DFT results

| Compound | Symmetry | Theory | G [GPa] | Tensile modulus [GPa] |
|---|---|---|---|---|
| intermetallic VRe | Pm-3m | r²SCAN | 154 | 395 |
| EuOI | P4/nmm | r2SCAN+rVV10 | 20 | 49 |